Calculated properties

[r²SCAN+U] triclinic Al₃FeNa₄O₈ (P1): energy separation between the spin-up and spin-down valence band maxima = 0.38 eV, width of the fully spin-polarized energy window above the CBM = 0.33 eV
[r²SCAN+U] orthorhombic CuF₄LiNa (Imma): largest spin magnetic moment in an atom-centered sphere = 0.80 Bohr magnetons, altermagnetic stabilisation energy, min E_other − min EAM = -0.3 meV per magnetic atom
[r²SCAN] tetragonal MgPdY₂ (P4/mmm): reflectance at 450 nm = 46 %, reflectance at 550 nm = 52 %, reflectance at 633 nm = 49 %, reflectance at 650 nm = 50 %
[r²SCAN] orthorhombic Al₃CaRh₂ (Cmcm): product of resistivity and electron mean free path along the least favourable axis = 25.5 ×10⁻¹⁶ Ω m²
[r²SCAN] cubic F₆IrK₂Li (Fm-3m): average volume per atom = 13.1 A^3/atom
[r²SCAN shifted to the HSE06 gap] Na2ThP2 (P-3m1): refractive index for 589 nm light polarised normal to the c axis = 3.90, refractive index along the c axis at 589 nm = 3.17
[r²SCAN] MoRu3 (Pmmn): average volume per atom = 14.0 A^3/atom
[r²SCAN] wurtzite-stannite Cu₂GeS₄Zn: VB1–VB2 splitting = 0.11 eV
[r²SCAN] tetragonal AgHfNZr₂ (P4/mmm): electric field gradient Vzz at Hf = -36.9 ×10²¹ V/m², Hf-site field-gradient asymmetry parameter = 0.00, magnitude of the Hf quadrupole coupling constant = 3007 MHz, Hf NQR frequency ν_NQR (highest line) = 644 MHz, electric field gradient Vzz at Zr = -13.6 ×10²¹ V/m², Zr-site field-gradient asymmetry parameter = 0.04
[r²SCAN] monoclinic NbTa₃W (C2/m): bulk modulus B0 = 216 GPa
[r²SCAN+U shifted to the HSE06 gap] monoclinic F₃Ti (C2/c): refractive index at 589 nm normal to the bc plane = 1.59, RI at 589 nm (along b) = 1.60, refractive index along the c axis at 589 nm = 1.63
[r²SCAN+rVV10] monoclinic Fe₄SeTe₃ (C2): Fe–Se nearest-neighbor distance = 2.43 Å, Fe–Te nearest-neighbor distance = 2.60 Å